DFT results

| crystal | symmetry | system | method | remark | result |
|---|---|---|---|---|---|
| Ag<sub>2</sub>V<sub>3</sub> | I4/mmm, #139 | - | DFT (LDA) | - | electronic density of states near the Fermi level (within about 0.4 eV) 0.843 states/eV per atom |
| CrZr<sub>3</sub>Se<sub>6</sub> | R-3, #148 | W on the Zr site (W<sub>Zr</sub>) (site 2 of 2), 1 in 9 | r²SCAN+rVV10 | - | electronic density of states near the Fermi level (within about 0.4 eV) 0.380 states/eV per atom; near-E<sub>F</sub> spin polarization 25.30 %; net spin magnetic moment per cell 10.51 μB; largest local magnetic moment (spin contribution) 3.718 μB |
| PdPtNi2Ge2 | P4mm | Cu substituting for Pd, 1 in 4 | WC | - | electronic density of states near the Fermi level (within about 0.4 eV) 0.299 states/eV per atom |
| PdCo<sub>4</sub>Mn | P2/m, #10 | Pt on the Pd site (Pt<sub>Pd</sub>), 1 in 6 | DFT (PBEsol) | - | electronic density of states near the Fermi level (within about 0.4 eV) 1.066 states/eV per atom; near-E<sub>F</sub> spin polarization -33.52 %; net spin magnetic moment per cell 60.27 μB; largest local magnetic moment (spin contribution) 2.964 μB |
| InIr<sub>2</sub>Sr<sub>2</sub>Si | P4mm, #99 | neutral Ir antisite on the In site (Ir<sub>In</sub>), 24-atom cell | DFT (r2SCAN) | doubtful: the average over energy may be far from the value at the Fermi level itself, and can even change the other way | electronic density of states near the Fermi level (within about 0.4 eV) 0.392 states/eV per atom |
| W<sub>4</sub>Nb<sub>3</sub> | R3, #146 | neutral W antisite on the Nb site (W<sub>Nb</sub>), 35-atom cell | DFT (r2SCAN) | - | electronic density of states near the Fermi level (within about 0.4 eV) 0.542 states/eV per atom |
| W<sub>3</sub>TaS<sub>5</sub>Se<sub>3</sub> | P1, #1 | neutral S monovacancy (V<sub>S</sub>) (site 2 of 5), 24-atom cell | rVV10 | doubtful: the average over energy may be far from the value at the Fermi level itself, and can even change the other way | electronic density of states near the Fermi level (within about 0.4 eV) 0.182 states/eV per atom |
| AgPt<sub>6</sub>Zr | P4/mmm, #123 | neutral Pt monovacancy (V<sub>Pt</sub>) (next to 4 Ag and 8 Pt), 32-atom cell | DFT (PBEsol) | - | electronic density of states near the Fermi level (within about 0.4 eV) 0.777 states/eV per atom |
| NbZr<sub>2</sub>Hf<sub>2</sub>S<sub>10</sub> | P-3m1, #164 | neutral Hf monovacancy (V<sub>Hf</sub>), 45-atom cell | DFT (LDA) | doubtful: the cells may differ in a second way, such as a distortion that only some of them made, so their differences needn't come from the stated change | electronic density of states near the Fermi level (within about 0.4 eV) 0.166 states/eV per atom |
| NiPd<sub>3</sub>Zr<sub>3</sub>As<sub>4</sub> | Pm, #6 | neutral Pd monovacancy (V<sub>Pd</sub>) (next to 4 As), 33-atom cell | TM | - | electronic density of states near the Fermi level (within about 0.4 eV) 0.317 states/eV per atom |
| Pt<sub>3</sub>W | P6<sub>3</sub>/mmc, #194 | Ta on the W site (Ta<sub>W</sub>), 1 in 6 | DFT (PBEsol) | - | electronic density of states near the Fermi level (within about 0.4 eV) 0.563 states/eV per atom |
| full-Heusler AlFeCo<sub>2</sub> | - | Mo on the Fe site (Mo<sub>Fe</sub>), 1 in 8 | OFR2 | - | electronic density of states near the Fermi level (within about 0.4 eV) 0.336 states/eV per atom; near-E<sub>F</sub> spin polarization 37.12 %; net spin magnetic moment per cell 37.98 μB; largest local magnetic moment (spin contribution) 2.806 μB |
| Ga<sub>2</sub>Al<sub>16</sub>Rh<sub>15</sub>Ir<sub>3</sub> | C2/m, #12 | far pair | SG4 | - | electronic density of states near the Fermi level (within about 0.4 eV) 0.356 states/eV per atom |
| SnNiNb | F-43m, #216 | neutral Nb monovacancy (V<sub>Nb</sub>), 24-atom cell | MS1 | - | electronic density of states near the Fermi level (within about 0.4 eV) 0.644 states/eV per atom |
| AlZrSc<sub>2</sub>C | P4/mmm, #123 | neutral Zr monovacancy (V<sub>Zr</sub>), 30-atom cell | r²SCAN+D3(BJ) | - | electronic density of states near the Fermi level (within about 0.4 eV) 0.337 states/eV per atom |
| MgZr6N | P-1 | Hf substituting for Zr (14-fold site), 1 in 18 | hybrid DFT (HSE06) | - | electronic density of states near the Fermi level (within about 0.4 eV) 0.630 states/eV per atom |
| CaScPt2Ga2 | P-3m1 | Mg substituting for Sc, 1 in 6 | DFT (r2SCAN) | - | electronic density of states near the Fermi level (within about 0.4 eV) 0.521 states/eV per atom |
| RhVSb | F-43m, #216 | - | optPBE-vdW | - | electronic density of states near the Fermi level (within about 0.4 eV) 0.955 states/eV per atom; near-E<sub>F</sub> spin polarization 88.54 %; largest local magnetic moment (spin contribution) 1.112 μB |
| NiRh | I4<sub>1</sub>/amd, #141 | - | BEEF-vdW | - | electronic density of states near the Fermi level (within about 0.4 eV) 1.678 states/eV per atom |
| BiSnLa<sub>6</sub> | P4/mmm, #123 | In on the Sn site (In<sub>Sn</sub>), 1 in 4 | HSEsol | - | electronic density of states near the Fermi level (within about 0.4 eV) 1.037 states/eV per atom |
| NiRu<sub>2</sub>W | P4/mmm, #123 | neutral Ni monovacancy (V<sub>Ni</sub>), 32-atom cell | hybrid DFT (HSE06) | - | electronic density of states near the Fermi level (within about 0.4 eV) 0.457 states/eV per atom |
| TiPtSTe3 | P3m1 | - | r²SCAN+rVV10 | - | electronic density of states near the Fermi level (within about 0.4 eV) 0.522 states/eV per atom; near-E<sub>F</sub> spin polarization 29.84 %; largest local magnetic moment (spin contribution) 0.230 μB |
| MnV<sub>2</sub>Ti | Immm, #71 | - | hybrid DFT (HSE06) | - | electronic density of states near the Fermi level (within about 0.4 eV) 0.754 states/eV per atom |
| Ir<sub>2</sub>La<sub>7</sub>Te<sub>2</sub> | Imm2, #44 | neutral La monovacancy (V<sub>La</sub>) (site 1 of 4), 33-atom cell | mBEEF | - | electronic density of states near the Fermi level (within about 0.4 eV) 0.973 states/eV per atom |
| FeMoO4 | F-43m | S substituting for O, 1 in 16 | hybrid DFT (HSE06) | - | electronic density of states near the Fermi level (within about 0.4 eV) 0.000 states/eV per atom; net spin magnetic moment per cell 16 μB; largest local magnetic moment (spin contribution) 3.483 μB |
| Ni<sub>4</sub>PdLa | Cmmm, #65 | - | DFT (r2SCAN) | - | electronic density of states near the Fermi level (within about 0.4 eV) 0.888 states/eV per atom; near-E<sub>F</sub> spin polarization -57.61 %; largest local magnetic moment (spin contribution) 0.559 μB |
| FeMnB<sub>2</sub> | Amm2, #38 | - | hybrid DFT (HSE06) | - | electronic density of states near the Fermi level (within about 0.4 eV) 0.200 states/eV per atom; near-E<sub>F</sub> spin polarization -5.87 %; largest local magnetic moment (spin contribution) 2.988 μB |
| PtSrBaGe | R3m, #160 | Al on the Ge site (Al<sub>Ge</sub>), 1 in 7 | mBEEF | - | electronic density of states near the Fermi level (within about 0.4 eV) 0.726 states/eV per atom |
| Hf3CuZn8 | Cm | neutral Zn vacancy (site 4 of 4), 36-atom cell | DFT (PBEsol) | doubtful: it relaxed to a cell whose proportions differ from the given one's by over 8% | electronic density of states near the Fermi level (within about 0.4 eV) 0.601 states/eV per atom |
| Al<sub>6</sub>Ga<sub>2</sub>N<sub>7</sub>P | P3m1, #156 | neutral Al antisite on the Ga site (Al<sub>Ga</sub>) (next to 4 N), 48-atom cell | r²SCAN+SOC | - | electronic density of states near the Fermi level (within about 0.4 eV) 0.055 states/eV per atom |
| 6H-BaRuO3 | P63/mmc | Sr substituting for Ba (site 1 of 2), 1 in 6 | DFT (PBEsol) | - | electronic density of states near the Fermi level (within about 0.4 eV) 0.640 states/eV per atom |
| Ni<sub>3</sub>Pd<sub>4</sub>Co<sub>5</sub> | Cm, #8 | - | DFT (PBEsol) | - | electronic density of states near the Fermi level (within about 0.4 eV) 1.141 states/eV per atom; near-E<sub>F</sub> spin polarization -67.64 %; largest local magnetic moment (spin contribution) 1.877 μB |